Calculated properties

Within DD-RSH-CAM, the point defect V_C in C₁₂H₁₂CdCl₂N₂O₂ (P1̄) (site 2i at 0.41 0.83 0.52) (remark: further charges may be stable) is found to have a (+/0) CTL above the VBM of 0.87 eV and a donor ionization energy (+/0) of 4.09 eV.
Within r2SCAN+rVV10 with HSE06 band edges, the point defect Br_Se in BiSiSe₃ (R3̄) is found to have a (+/−) CTL above the VBM of 0.83 eV and a (+/−) CTL below the CBM of 0.47 eV.
Li on Ca's site in Ca(SCN)2 (C2/c) was studied in r2SCAN with HSE06 band edges (remark: further charges may be stable), where its acceptor ionization energy (0/−) equals 1.03 eV and its (0/−) CTL below the CBM equals 3.56 eV.
The point defect V_Ge in SnGeS₃ (P2₁/c) was studied in r2SCAN+rVV10 with HSE06 band edges (remark: further charges may be stable), where its (2+/0) CTL above the VBM equals 0.55 eV, its (2+/0) CTL below the CBM equals 1.61 eV, its (0/2−) CTL above the VBM equals 0.66 eV, its (0/2−) CTL below the CBM equals 1.51 eV, its (2−/4−) CTL above the VBM equals 0.81 eV and its (2−/4−) CTL below the CBM equals 1.35 eV.
Cu vacancy in SrCu2GeSe4 (Ama2) was studied in DD-RSH-CAM, where its acceptor ionization energy (0/−) equals 0.61 eV and its (0/−) CTL below the CBM equals 1.63 eV.
The point defect Si_V in orthorhombic indium vanadate was studied in HSE06, where its acceptor ionization energy (0/−) equals 1.33 eV and its (0/−) CTL below the CBM equals 3.38 eV.
The point defect Al_Sc in ordered Sc₀.₂₅Al₀.₇₅N (Cm) was studied in r2SCAN with HSE06 band edges (remark: further charges may be stable; Its formation energy is below zero at every Fermi level, so either the crystal takes up this defect in bulk, or a competing phase that would limit it isn't listed), where its (+/0) CTL above the VBM equals 0.44 eV and its donor ionization energy (+/0) equals 4.58 eV.
The point defect Cl_O in CaZnC₂O₆ (R3̄) was studied in r2SCAN with HSE06 band edges, where its (+/0) CTL above the VBM equals 3.99 eV, its donor ionization energy (+/0) equals 2.19 eV, its acceptor ionization energy (0/−) equals 4.00 eV and its (0/−) CTL below the CBM equals 2.18 eV.